DFT results

We ran r2SCAN meta-GGA on ZnIrY2 [Fm-3m, No. 225] and found that its d_NN(Y–Ir) is 3.01 Å and its d_NN(Y–Zn) is 3.01 Å.
When Ca4Pd3Ga [Pmm2] is calculated with r2SCAN meta-GGA, the d_NN(Pd–Ga) is 2.53 Å, the NN Pd–Pd separation is 2.76 Å and the d_NN(Ca–Pd) is 2.95 Å.
We ran r2SCAN meta-GGA on Pt2Fe [Immm, No. 71] and found that its d_NN(Fe–Pt) is 2.68 Å.
We ran r2SCAN meta-GGA on Co6MoW [Pmm2, No. 25] and found that its NN Co–Co separation is 2.46 Å, its d_NN(Mo–Co) is 2.53 Å and its d_NN(W–Co) is 2.54 Å.
We ran r²SCAN+rVV10 on BiRbTeSe [R3m, No. 160] and found that its d_NN(Bi–Se) is 3.00 Å, its d_NN(Bi–Te) is 3.12 Å and its d_NN(Rb–Se) is 3.45 Å.
We ran r2SCAN meta-GGA on Zn3Ag4MgBa2 [P-4m2, No. 115] and found that its d_NN(Ag–Zn) is 2.67 Å, its d_NN(Mg–Ag) is 2.77 Å and its d_NN(Ba–Ag) is 3.49 Å.
We ran r2SCAN meta-GGA on CoMgIO6 [P312, No. 149] and found that its d_NN(Co–O) is 1.89 Å, its d_NN(I–O) is 1.89 Å and its d_NN(Mg–O) is 2.14 Å.
When Pd2USi2 [I4/mmm, No. 139] is calculated with r2SCAN meta-GGA, the NN Si–Si separation is 2.33 Å, the d_NN(Pd–Si) is 2.48 Å and the d_NN(U–Si) is 3.12 Å.
When UCrYO6 [P-31c, No. 163] is calculated with r²SCAN+U, the d_NN(Cr–O) is 1.99 Å, the d_NN(U–O) is 2.08 Å and the d_NN(Y–O) is 2.30 Å.
When Na5H7Se4O18 [P-1] is calculated with r2SCAN meta-GGA, the d_NN(H–O) is 0.97 Å, the d_NN(Se–O) is 1.61 Å and the d_NN(Na–O) is 2.27 Å.
We ran r2SCAN meta-GGA on LiNaSiAs2 [C2/m, No. 12] and found that its d_NN(Si–As) is 2.35 Å, its d_NN(Li–As) is 2.49 Å and its d_NN(Na–As) is 3.03 Å.
When In2AuS [R-3m, No. 166] is calculated with r2SCAN meta-GGA, the d_NN(In–S) is 2.80 Å and the d_NN(Au–In) is 2.83 Å.